compound	method	remark	exchange rate per path with a surface atom at 25 °C [s⁻¹]	exchange rate per path with a surface atom at 100 °C [s⁻¹]	exchange rate per path with a surface atom at 250 °C [s⁻¹]	exchange rate per path with a surface atom at 400 °C [s⁻¹]
Co on Rh(111)-supported pseudomorphic bilayer Cu (one adatom)	transition-state theory on r2SCAN+rVV10 with PBEsol's prefactor	not checked against measurements; the program warned about an electronic state; the slab's magnetism may be an artefact; the added element's arrangement is assumed; the prefactor is assumed, and may be tenfold off	96	12000	3.1e+06	6.7e+07